First-principles data

Compound; System; Functional; Remark; Surface stress f_xx (x along the 5.23 Å cell edge, tensile > 0) [N/m]; Diagonal component of the surface stress tensor perpendicular to the 5.23 Å lattice vector (tension taken as positive) [N/m]; Magnitude of the shear component of the surface stress along the 5.23 Å axis [N/m]
substrate-free film of 4 cation layers cut parallel to (110) from crystalline SnO2 of the α-PbO2 structure type (Pbcn); 4.7 x 5.7 x 5.2 Å reference cell for hkl, uncovered surfaces; r2SCAN+rVV10; not checked against measurements; -1.86; -1.11; 0.00
slab model of the monoclinic ZrO2 (100) surface (P21/c, free-standing, 2 cation layers); nothing adsorbed on either face; r2SCAN+rVV10; not checked against measurements; 0.03; -1.16; 0.00